Computed values

Si: silicon with 1 B added and 3 Si removed, structure 5f54f8; PBEsol; energy relative to the starting structure -1.48 eV